Simulation summary

Task: estimate the GFN1-xTB (tight binding) result for wurtzite gallium phosphide.
Answer: relative energy vs. the sphalerite-type polymorph 7.70 meV/atom

Q: What does PET-OMat-S (machine-learned potential) give for wurtzite zinc selenide (remark: doubtful: it includes the strain energy of another functional's geometry)?
A: The relative energy vs. the sphalerite-type polymorph is 1.76 meV/atom.